DFT results

[HSE06] Sc5SiS4 (I4/m): density of states within about 0.2 eV of the Fermi energy = 0.356 states/eV per atom
[mBEEF] YHfP2 (R-3m), (11-20) surface, 3.8 Å film (remark: doubtful): density of states within about 0.2 eV of the Fermi energy = 0.485 states/eV per atom
[MS-PBEl] YbAuIn2 (Cmcm), (001) surface, 7.5 Å film (remark: doubtful): density of states within about 0.2 eV of the Fermi energy = 0.529 states/eV per atom
[PBEsol] Ge4Ru2Y3(010) (C2/m, no. 12), 4.3 Å slab: density of states within about 0.2 eV of the Fermi energy = 0.927 states/eV per atom
[r²SCAN] PdScY(10-10) (P-62m, no. 189), 12.2 Å slab: density of states within about 0.2 eV of the Fermi energy = 1.181 states/eV per atom
[r²SCAN+rVV10] Ca2Cu3Zn(10-10) (P63/mmc, no. 194), 13.8 Å slab: density of states within about 0.2 eV of the Fermi energy = 0.536 states/eV per atom
[TASK] NiP2Si(11-20) (P3m1, no. 156), 5.2 Å slab: density of states within about 0.2 eV of the Fermi energy = 0.281 states/eV per atom
[PBEsol+U+SOC] AgErTe2(100) (P-421m, no. 113), 3.5 Å slab: density of states within about 0.2 eV of the Fermi energy = 1.139 states/eV per atom, maximum spin magnetic moment on a single atom = 2.444 μB, largest absolute orbital contribution to an atom's magnetic moment = 2.794 μB
[PBEsol] SrCu3Ge2 (C2/m), (110) surface, 7.8 Å film: density of states within about 0.2 eV of the Fermi energy = 0.516 states/eV per atom
[PBEsol] AgBaMg2Si (I4mm, no. 107): density of states within about 0.2 eV of the Fermi energy = 0.440 states/eV per atom, Voigt–Reuss–Hill shear modulus = 26.99 GPa, isotropic Young's modulus in the Voigt–Reuss–Hill (VRH) scheme = 68.25 GPa, stiffness matrix element C11 = 89.56 GPa, stiffness matrix element C12 = 19.98 GPa, stiffness matrix element C13 = 35.78 GPa
[LDA] N2OSnTi4(11-20) (P-6m2, no. 187), 4.6 Å slab: density of states within about 0.2 eV of the Fermi energy = 0.778 states/eV per atom
[HSE06] PtTe5 (P2/m), (100) surface, 20.4 Å film: density of states within about 0.2 eV of the Fermi energy = 0.345 states/eV per atom
[HSE06] GeMg2PtSr(100) (I4mm, no. 107), 4.4 Å slab (remark: doubtful): density of states within about 0.2 eV of the Fermi energy = 0.336 states/eV per atom
[LDA] AgAl(100) (P4/mmm, no. 123), 12.8 Å slab: density of states within about 0.2 eV of the Fermi energy = 0.335 states/eV per atom
[r²SCAN] C3Ti2Zr2(001) (C2/m, no. 12), 10.5 Å slab: density of states within about 0.2 eV of the Fermi energy = 0.657 states/eV per atom
[vdW-DF2] Pt4CuGa (C2/m), (100) surface, 22.0 Å film: density of states within about 0.2 eV of the Fermi energy = 0.578 states/eV per atom
[HSE06] CoCu3Al (I4mm), (110) surface, 3.8 Å film: density of states within about 0.2 eV of the Fermi energy = 0.278 states/eV per atom, spin polarization near EF = 4.74 %
[rev-vdW-DF2] VOCl (Pmmn), sheet, 2 layers: density of states within about 0.2 eV of the Fermi energy = 0.780 states/eV per atom, spin polarization near EF = 100 %, maximum spin magnetic moment on a single atom = 1.872 μB
[PBEsol] TiNbC2 (P4/mmm), (110) surface, 4.4 Å film: density of states within about 0.2 eV of the Fermi energy = 0.381 states/eV per atom
[optB88-vdW] Sr2P (Fd-3m), (001) surface, 12.5 Å film: density of states within about 0.2 eV of the Fermi energy = 0.450 states/eV per atom
[vdW-DF3-opt1] orthorhombic copper germanide(001), 4.5 Å slab (remark: doubtful): density of states within about 0.2 eV of the Fermi energy = 0.351 states/eV per atom
[HSE06] AuIn2Sc3(101) (P4/mmm, no. 123), 12.7 Å slab: density of states within about 0.2 eV of the Fermi energy = 0.464 states/eV per atom
[HSE06] AuMgPdZn, (110) slab, thickness ≈ 13 Å, Pt substituted for the outermost Au: density of states within about 0.2 eV of the Fermi energy = 0.297 states/eV per atom
[vdW-DF-cx] IO5Sr2(100) (C2, no. 5), 9.1 Å slab: density of states within about 0.2 eV of the Fermi energy = 0.562 states/eV per atom